* antipolar Pbca-HfO2 with 6.25% of the host cations replaced by gadolinium and 1.56% of the oxygen sites left vacant to compensate, clamped to the polar phase's (001) plane at +3% biaxial strain, in its own lowest orientation, one quasi-random Hf30Gd2O63 cell: r2SCAN+rVV10 mean Bader charge of Gd 2.22 e, mean Bader charge of Hf 2.73 e, mean Bader charge of O -1.37 e
* the reaction Rh(CH2CHCH2)3* → Rh(CH2CHCH2)2* + CH2CHCH2* on Rh(111) precovered with 7.6 CO per nm², 1.57 nm² cell: harmonic transition-state theory on rev-vdW-DF2 (remark: this method missed its lab check on clean surfaces' barriers; the path may rise further; any barrier to entering the layer is left out; only an estimate, as no saddle converged; may be too fast, as any rise to the separated fragments isn't counted) log10 of the reaction probability per collision from the gas (300 °C, if the layer doesn't block it) 0.0
* amorphous Ga-Zn mixed oxide with a molar Ga-to-Zn ratio of 5:1, Ga atom (bonded to 4 O; 3.74 Å from the defect) at interstitial H (charge -1; as H on metal; nearest metals Zn at 1.7 Å, Ga at 1.7 Å, Ga at 2.6 Å, Ga at 2.6 Å and Ga at 3.3 Å): r2SCAN (remark: not checked against measurements; a learned potential made the glass; usually not the lowest form at this charge; without the cell's charged background, about 0.2 eV higher per unit of positive charge; with the core hole its sign may differ) initial-state Ga 1s binding-energy shift (relative to its element's mean in the defect-free film) 0.19 eV, initial-state Ga 1s binding-energy shift (relative to the same atom without the defect) 0.04 eV
* Co(CO)3(NO)* dissociation into Co(CO)2(NO)* and CO* on Co(0001): r2SCAN+rVV10//rev-vdW-DF2 (remark: this method puts whole depositions too far uphill; a ligand is bound by another atom than usual) reaction energy (each species adsorbed separately) -0.28 eV
* an extra Mg atom in amorphous MoN, relaxed from the largest voids, mean over sites: r2SCAN (remark: this method missed its lab check; a learned potential made the glass; the glass settled further at some sites; single hops understate the barrier to diffusion) barrier of the easiest single hop 1.56 eV, solution energy at the easiest hop's saddle (against bulk Mg) 0.63 eV
* fluorinated anatase TiO2(101), with 5.2 terminal F and 5.2 bridging F per nm², C atom (bonded to H and 2 C) of intact adsorbed acetylacetone (enol), coverage 0.86 per nm²: r2SCAN ΔSCF on r2SCAN+rVV10 geometries (remark: its lab check passed, but had no case like this; a bond of the surface opens) core-level C 1s binding energy (from the vacuum level of the adsorbate-free surface, calibrated to one measured line) 291.35 eV
* gas-phase formation of AlH(CH3)Br and CH4 from AlH(CH3)2 and HBr by protonolysis: CCSD(T)//ωB97X-D3(BJ) reaction enthalpy at 298 K -169.5 kJ/mol
* encounter complex for gas-phase conversion of NiCl2 and Al(C2H5)3 into Ni(C2H5)Cl and Al(C2H5)2Cl by ligand exchange, triplet: ωB97X-D3(BJ) Ni-Cl distance (bond that the reaction breaks) 2.18 Å, Ni-Cl Mayer bond order (bond that the reaction breaks) 0.59, Al-C distance (bond that the reaction breaks) 1.95 Å, Al-C Mayer bond order (bond that the reaction breaks) 1.07, Ni-C distance (bond that the reaction forms) 3.38 Å, Ni-C Mayer bond order (bond that the reaction forms) 0.00
* non-crystalline HfO2 carrying 6.7 OH per nm² of surface, In atom (bonded to 3 Cl, and to 2 O of the surface) of intact adsorbed InCl3, coverage 0.84 per nm²: PBEsol ΔSCF on r2SCAN+rVV10 geometries (remark: not checked against measurements; one small patch, and a learned potential made the glass) core-level In 3d5/2 binding-energy shift (relative to In bonded to 3 Cl in gaseous InCl3) -3.19 eV
* amorphous In-Ga-Zn oxide (In:Ga:Zn = 1:2:1), O atom (bonded to 2 In and 2 Zn; 3.79 Å from the defect) at an O vacancy holding one H (charge -1; as H on metal; the missing O was bonded to 1 In, 1 Ga and 1 Zn; nearest metals Ga at 1.8 Å, Zn at 2.1 Å, In at 2.6 Å, Zn at 3.0 Å and Ga at 3.2 Å): r2SCAN (remark: not checked against measurements; a learned potential made the glass; it may ionize in a larger cell; metals trap two of the electrons, and in HSE06 such forms are almost never as stable as charge +1; without the cell's charged background, about 0.2 eV higher per unit of positive charge; with the core hole its sign may differ) initial-state O 1s binding-energy shift (relative to its element's mean in the defect-free film) -0.18 eV, initial-state O 1s binding-energy shift (relative to the same atom without the defect) -0.06 eV
* (101) face of alpha-cristobalite SiO2 carrying 4.9 hydroxyls per square nanometre as single silanols, O atom (in CrHO3; bonded to Cr; one of 2 alike) of the adsorbed product of the step O-CrO2Cl* + H2O → O-CrO2(OH)* + HCl (earlier: CrO2Cl2 binds at O-H and loses Cl as HCl), coverage 0.61 per nm²: r2SCAN ΔSCF on r2SCAN+rVV10 geometries (remark: not checked against measurements; the product may have lower forms; less sure, as electrons probably drifted into a level that the hole pulls down) core-level O 1s binding-energy shift (relative to O bonded to Cr in gaseous CrO2Cl2) -1.56 eV, final-state (screening) part of the O 1s shift (relative to O bonded to Cr in gaseous CrO2Cl2) -0.66 eV
* the gas-phase oxidative addition RhCp + HF → RhHCpF: CCSD(T)//ωB97X-D3(BJ) (remark: the same calculation in ωB97M-V missed its lab check on transition metals' reaction enthalpies) reaction enthalpy at 298 K -123.2 kJ/mol
* hydroxylated Y2O3 (bixbyite) (111), 3.1 bridging OH/nm^2, reaction O-H* + WF6 → O-WF5* + HF (first ligand exchange), 1.94 nm² cell: RPBE//r2SCAN+rVV10 (remark: r2SCAN+rVV10 missed its lab check on barriers; a higher saddle may lie on the way; other bonds change too) transition-state energy (relative to the separated reactants) 0.17 eV, reverse barrier (from the adsorbed products) 1.67 eV
* (0001) surface of β-Si3N4 bearing 6.0 Si-H and 6.0 NH per nm², one impact of a neutral 25 eV Ar atom, incident along the normal, on a line that passes 0.10 Å from H 0.6 Å above the top and 0.53 Å from N 0.2 Å below the top, slab at 0 K, at the moment of the greatest force on the projectile: r2SCAN (remark: not checked against measurements; one trajectory, not a mean) potential energy (relative to the slab at rest and the projectile far away) 10.50 eV
* hydroxyl-covered wurtzite-type ZnO(0001) bearing 5.6 bridge-bonded OH groups per square nanometer, S atom (bonded to H and C, and to Zn of the surface; donating an H bond to O) of intact adsorbed EtSH, coverage 0.92 per nm²: PBEsol ΔSCF on r2SCAN+rVV10 geometries (remark: not checked against measurements; the slab has an unscreened polarization field; at best metastable, as a reacted form is lower; a bond of the surface opens) core-level S 2p3/2 binding-energy shift (relative to S bonded to H and C in gaseous EtSH) -1.94 eV
* polar Pca2_1 Hf0.5Zr0.5O2(001) slab between two RuAl(110) electrodes held at the same potential, 8 cation planes thick, ordered alloy, CsCl-type RuAl strained to fit the film, abrupt single-domain model, polarization counted from cubic fluorite, with 1/2 H added for each outermost cation at its top interface, polarized away from the top interface: r2SCAN+rVV10 (remark: not checked against measurements) shift of the top interface's electron barrier from the stoichiometric interface's -0.16 eV
* amorphous Ga-Zn mixed oxide with a molar Ga-to-Zn ratio of 1:1, Zn atom (bonded to 5 O; 2.69 Å from the defect) at an O vacancy (charge 0; the missing O was bonded to 2 Ga and 1 Zn; nearest metals Ga at 1.2 Å, Ga at 1.7 Å, Zn at 2.7 Å, Ga at 3.1 Å and Zn at 3.3 Å): r2SCAN (remark: not checked against measurements; a learned potential made the glass; with the core hole its sign may differ) initial-state Zn 1s binding-energy shift (relative to its element's mean in the defect-free film) 0.67 eV, initial-state Zn 1s binding-energy shift (relative to the same atom without the defect) 0.51 eV
* near-interface H_i at the Al0.25Ga0.75N(0001)/Al2O3 interface, 4.6 Å into the amorphous Al2O3 from interface 2, the N face, (000-1), of Al0.25Ga0.75N against Al2O3, bonded to 1 O at charge +1, bonded to 1 Al at charge -1: HISS (remark: one site in one model; one charge is only metastable; its depth differs with its charge; the same calculation in HSE06 missed its lab check) transition level above valence band of Al0.25Ga0.75N (+1/0) 5.45 eV
* clean Ge(001)-(2×1) apart from the reaction site, reaction SiH3* → SiH2* + H* (decomposition of an adsorbed fragment; the group's H moves to a surface Ge atom that is three or more bonds from its site, and its Si atom bonds to a surface Ge atom that is two bonds from its site) at the two atoms of one dimer (Ge-SiH3 and Sn-H), 2.56 nm² cell: r2SCAN+rVV10 (remark: a bare dimer is flat rather than buckled in some state) length of the new H-Ge bond in the product 1.54 Å, length of the new Si-Ge bond in the product 2.46 Å
* hexagonal Ru (elemental ruthenium) (P63/mmc), complex of an interstitial H atom and a substitutional S_Ru defect, 96-site supercell, 3.71 Å apart, sharing no host neighbours, H beside 6 Ru: PBEsol on rescaled r2SCAN geometries (remark: not checked against measurements) binding energy (positive if they attract) 0.042 eV
* orthorhombic PdSi (palladium monosilicide) (Pnma), isolated [010] nanowire with a diameter of 0.57 nm, made, 6 atoms per repeat, as Pd3Si3: r2SCAN density of states at the Fermi level (broadened, with the Fermi level inside its gap) 0.325 states/(eV atom)
* otherwise H-covered Si(001)-2×1 with rebonded SB steps, reaction CH3* + H* → CH4(g) (recombinative desorption) at the two atoms of the upper terrace's last dimer (Si-CH3 and Si-H), 4.73 nm² cell: transition-state theory on rev-vdW-DF2//r2SCAN+rVV10 (remark: r2SCAN+rVV10 missed its lab check on barriers; a bare dimer is flat rather than buckled in some state) log10 of the rate constant of crossing the barrier in s⁻¹ (400 °C) -6.3, log10 of the rate constant of crossing the barrier in s⁻¹ (600 °C) -1.8, log10 of the rate constant of crossing the barrier in s⁻¹ (800 °C) 1.1, log10 of the rate constant of crossing the barrier in s⁻¹ (1000 °C) 3.0
* amorphous In-Ga-Zn oxide (In:Ga:Zn = 3:1:2), H on metal at an O vacancy holding one H (charge -1; with two electrons trapped on metals): HSE06 on r2SCAN geometries (remark: such values missed their lab check, which had only other elements; a learned potential made the glass; most sites may ionize in a larger cell; some sites aren't minima in HSE06; some sites include a lasting rearrangement of the glass; most sites are probably less stable than at charge +1) size of the quadrupole coupling C_Q of ²H (mean over 22 sites) 0.059 MHz, size of the quadrupole coupling C_Q of ²H (lowest of 22 sites) 0.038 MHz, size of the quadrupole coupling C_Q of ²H (highest of 22 sites) 0.088 MHz, scatter (1σ) of the size of the quadrupole coupling C_Q of ²H (over 22 sites) 0.015 MHz, size of the quadrupole coupling C_Q of ²H (mean over the 5 sites where it's bonded to 2 In) 0.055 MHz, size of the quadrupole coupling C_Q of ²H (mean over the 6 sites where it's bonded to 1 In and 1 Zn) 0.062 MHz
* FeCl(CO)3 → FeCl(CO)2 + CO (gas phase): CCSD(T)//ωB97X-D3(BJ) (remark: not checked against measurements; some of this molecule's thresholds have a large triples correction; a ground state's spin is unsure) bond dissociation energy at 0 K 0.97 eV